Calculated properties

| Crystal | Symmetry | Theory | Strongest infrared line [cm-1] | Strongest infrared line's intensity [km/mol] | Total infrared intensity [km/mol] | Highest polar longitudinal frequency [cm-1] |
|---|---|---|---|---|---|---|
| Nb2Sr2O7 | C2/m, #12 | r2SCAN | 697 | 2584 | 10500 | 898 |
| ZnCdO2 | P-4m2, #115 | r2SCAN | 352 | 1409 | 2225 | 500 |
| TaSr3NaO6 | R-3c, #167 | r2SCAN | 300 | 1888 | 8757 | 644 |
| Ag2CdSnS4 | Pmn21 | r2SCAN+rVV10 and r2SCAN | 330 | 296 | 1828 | 366 |